Simulation summary

* Ge₅Sn (space group I4̄m2, No. 119): DFT-HSE06 (remark: doubtful) calculated band gap 0.20 eV
* CrC₄ (space group Pnnm, No. 58), fixed CrB₄ cell: vdW-DF-cx calculated band gap 0.00 eV
* Gd₃InO (space group P4̄m2, No. 115): DFT-r2SCAN calculated band gap 0.00 eV
* As2S3 (space group Pnma): HSE06+D3(BJ) calculated band gap 1.83 eV [lab value: As2S3 (phase not stated): band gap 2.5 eV (single crystal, indirect, optical absorption)]
* RbAgS (space group P6̄m2, No. 187): DFT-PBEsol calculated band gap 0.21 eV
* BaAgIn₂Ge (space group Imm2, No. 44), fixed BaMgIn₂Ge cell: DFT-HSE06 calculated band gap 0.00 eV
* ZrTa₂N (space group P4/nmm, No. 129): MS-B86bl calculated band gap 0.00 eV
* BaSnO₃ (space group Cmcm, No. 63): evGW0@r2SCAN calculated band gap 4.01 eV [lab value: BaSnO3 (cubic perovskite, Pm-3m): band gap 3.0 eV (indirect, approximate)]
* LiInTe2 (space group P-3m1), at 2 GPa: DFT-HSE06 calculated band gap 0.73 eV [lab value: LiInTe2 (chalcopyrite, I-42d) at ambient pressure: band gap 1.46 eV]
* ordered GaP₀.₅Sb₀.₅ (space group P3m1, No. 156), uniaxially strained by +0.5% along [11̄00]: r2SCAN+SOC calculated band gap 0.00 eV
* Sr₂CaAg (space group P4mm, No. 99): MS-B86bl calculated band gap 0.00 eV
* MnPd₂O₆ (space group P3̄1m, No. 162): DFT-HSE06 calculated band gap 2.56 eV
* Mg₂Zn₂SnPbO₈ (space group C2/m, No. 12): DFT-HSE06 calculated band gap 2.96 eV
* B3 BeTe: N12-SX calculated band gap 2.74 eV [lab value: band gap 2.8 eV (indirect)]
* NaAlTe₂ (space group I4/mcm, No. 140): DFT-HSE06 calculated band gap 2.05 eV
* ordered AgAlS₀.₅Se₁.₅ (space group C2, No. 5): DFT-HSE06 calculated band gap 2.51 eV
* ordered Cs₀.₅Rb₀.₅LiZnO₂ (space group C222, No. 21), uniaxially strained by -2% along [001]: TASK calculated band gap 4.17 eV
* Cd₂BeSSe₂ (space group P3m1, No. 156): HLE17 calculated band gap 1.93 eV
* MnIrCoSi (space group F4̄3m, No. 216), external pressure of 12 GPa: DFT-HSE06 calculated band gap 0.00 eV
* OsTeSe (space group Pmn2₁, No. 31): GW (G0W0 from HSE06) calculated band gap 1.01 eV
* AuPbBi (space group P3m1, No. 156), fixed AuSnBi cell: DFT-HSE06 calculated band gap 0.00 eV
* SnSiTe₃ (space group P3̄1m, No. 162): HSEsol calculated band gap 0.00 eV
* SeS (space group P1, No. 1), under biaxial strain of -1.5% in the (010) plane: rVV10 (remark: doubtful: it relaxed to a cell whose proportions differ from the given one's by over 8%) calculated band gap 1.23 eV
* HgSe (space group Cmc2₁, No. 36): revTPSS calculated band gap 0.00 eV [lab value: HgSe (F-43m): band gap 0.0 eV (zero-gap material)]